Simulation summary

Mg2IBr3, sheet
functional: PBE0@PBE
remark: doubtful
ionization energy: 7.85 eV

ZrPtS$_{2}$Se$_{2}$, 2D slab
functional: DFT-PBEsol
remark: doubtful
ionization energy: 5.70 eV

ordered MoS$_{0.5}$Se$_{1.5}$, 2D slab
functional: DFT-PBEsol
remark: doubtful
ionization energy: 5.65 eV

In$_{6}$TeS$_{5}$, 2D slab, -0.75% uniaxial strain along a shortest lattice vector
functional: HSE06@PBE
remark: doubtful
ionization energy: 6.81 eV

ordered W$_{0.5}$Mo$_{0.5}$O$_{3}$, 2D slab, +2.4% uniaxial strain along a shortest lattice vector, other dimensions held
functional: DFT-PBEsol
remark: doubtful
ionization energy: 8.09 eV

TiPtSe2Te2, sheet, +4% uniaxial strain along a shortest lattice vector
functional: DFT (LDA)
remark: doubtful
ionization energy: 4.62 eV

Pb$_{2}$Sn$_{2}$I$_{7}$Br, 2D slab, +1% biaxial strain in its plane
functional: DFT-r2SCAN
remark: doubtful
ionization energy: 6.34 eV

MoTe$_{2}$, 2D slab, +1% biaxial strain in its plane
functional: DFT-PBEsol
ionization energy: 4.99 eV

SnGeS$_{2}$Se$_{2}$, 2D slab, -1% uniaxial strain along a shortest lattice vector
functional: DFT-PBEsol
ionization energy: 5.69 eV

W2MoS3Se3, sheet
functional: DFT-PBEsol
remark: doubtful
ionization energy: 5.35 eV

Ge$_{2}$SbScSe$_{5}$, 2D slab, +2% biaxial strain in its plane
functional: WC
remark: doubtful
ionization energy: 5.28 eV

LaLuGeI$_{2}$, 2D slab, +2.4% biaxial strain in its plane
functional: DFT-PBEsol
remark: doubtful
ionization energy: 4.70 eV